Crystal	Space group	System	Functional	Result
CdZn4O5	R3m	-	MACE-MPA-0 (machine-learned potential)	cell volume per atom 13 Å^3/atom
rhombohedral InAl4PAs4	R3m	+1% (0001) biaxial strain	GW (G0W0@r²SCAN)	theoretical band gap E_g 1.4 eV